First-principles data

RhCo2 [P-3m1, trigonal], -1% equibiaxial strain in (0001) by GGA-PBEsol -> near-Fermi-level density of states (DOS, window half-width ≈ 0.2 eV) 1.013 states/eV per atom, spin polarisation of the electronic states near the Fermi level -7.90 %, maximum local spin moment 1.700 μ_B, energy relative to the unstrained structure 3.896 meV atom⁻¹, mean in-plane normal stress in the tension-positive convention -5.761 GPa